Calculated properties

compound, space group, method, density [g/cm³], E_coh per atom [eV/atom], Fermi-level density of states [per eV per atom]
Rh4LaCsAs4, P4/mmm, r²SCAN, 7.54, 4.62, 0.478